First-principles data

| Formula | System | Method | Remark | Onset of the O K-edge absorption (where the cross-section reaches 0.25 Mb) [eV] | Centroid of the O K-edge absorption (over 528 to 548 eV) [eV] | Peak energy of the O K-edge absorption (1st of 3 peaks) [eV] | Peak energy of the O K-edge absorption (2nd of 3 peaks) [eV] | Peak energy of the O K-edge absorption (3rd of 3 peaks) [eV] |
|---|---|---|---|---|---|---|---|---|
| am-InGaZnO<sub>4</sub> | O atom (neighbours Zn at 1.97 Å (which has 4 O), Zn at 2.03 Å (4 O), In at 2.11 Å (6 O), In at 2.19 Å (6 O)), undefected host, quenched structure no. 1, broadening width 1 eV, energies corrected to reproduce the experimental peak in ZnO | r2SCAN with a full core hole | such values missed their lab check; a learned potential made the glass | 531.56 | 538.67 | 533.8 | 539.0 | 542.3 |